crystal, space group, case, lab value, method, remark, result
C, Fd-3m, -, "band gap 5.5 eV (diamond, 298 K)", HSE06@PBE, -, calculated largest gap near E_F 5.348 eV; calculated energy separation between the highest filled and lowest empty states 5.348 eV
2H-molybdenum(IV) sulfide, "P6₃/mmc, #194", "(0001) biaxial strain, ε_∥ = +0.75%", -, vdW-DF-cx, -, calculated largest gap near E_F 0.743 eV; calculated energy separation between the highest filled and lowest empty states 0.743 eV
TiW, Pm-3m, "neutral W-on-Ti antisite, 32-atom cell, Ti-rich", -, MACE-MPA-0 (machine-learned potential), -, E_f -1.0 eV
boron nitride, "P6̄m2, #187", "freestanding sheet, 4 monolayers", -, revPBE, doubtful: it includes the strain energy of another functional's geometry, cleavage energy E_cl -0.2 J m⁻²
SnLi, "P2/m, #10", "(110)-oriented surface, 5.4 Å slab", -, DFT-LDA, -, work function Φ 3.7 eV
NiPtSi₂, "Pmc2₁, #26", "(010)-oriented surface, 17.3 Å slab", -, r²SCAN, -, N(E) within ~0.2 eV of E_F 0.411 states/eV per atom
BiSbSeTe₂, "R3m, #160", -, -, r²SCAN+rVV10, -, calculated energy separation between the highest filled and lowest empty states 0.178 eV
Zr₂Hf₃C₅, "R3̄m, #166", -, -, SevenNet-l3i5 (machine-learned potential), -, c44 172.3 GPa; Hill-averaged Poisson ratio 0.216
Na3TaSb2O9, P-3m1, -, -, DFT-LDA, -, electron effective mass 0.29 m_0
Zn₄CdTe₅, "I4̄m2, #119", "(100)-oriented surface, 8.9 Å slab", -, GGA-PBEsol, doubtful: it includes the strain energy of another functional's geometry, surface energy 0.3 J m⁻²
AlBNP, "P3m1, #156", -, -, WC, doubtful: it includes the strain energy of another functional's geometry, enthalpy of formation -0.8 eV per atom
CsCl-type MgRh, Pm-3m, "(110) surface, 11.0 Å film", -, MACE-MPA-0 (machine-learned potential), -, surface energy 1.5 J m⁻²
InAlAsBi, "Pmm2, #25", "neutral bismuth-on-aluminum antisite, 32-atom supercell, referenced to the pure elements", -, PET-OMAD-S (machine-learned potential), -, E_f 1.1 eV
SrBa₃Li₂Na₂H₁₂, "P4̄m2, #115", "magnesium dopant on a lithium site, 1/4 substitution", -, PBE+D3(BJ), doubtful, net μ_spin per cell 0.307 μB; largest single-site spin moment (m_max) 0.007 μB
As₂Si₃O₉, "P6₃/m, #176", "neutral arsenic-site vacancy, 28-atom supercell, referenced to the pure elements", -, r²SCAN, doubtful: it includes the strain energy of another functional's geometry, E_f 8.6 eV
InAlPAs, Cc, "(010) surface, 12.2 Å film", -, GGA-PBEsol, -, surface energy 0.7 J m⁻²